Calculations on rhombohedral KRuBi2O6 [R3] with AM05 yield a net magnetic moment μ of 0.10 μ_B/atom. Calculations on trigonal Eu2GeN2O2 [P-3m1] with TM yield a net magnetic moment μ of 1.71 μ_B/atom. With LDA, we obtain for orthorhombic NiCo2Sn2 [Pmma] a net magnetic moment μ of 0.00 μ_B/atom. Calculations on Fe2Ga2Se5 [P-3m1] (on the lattice of Fe2Ga2S5) with HSE06 yield a net magnetic moment μ of 0.89 μ_B/atom.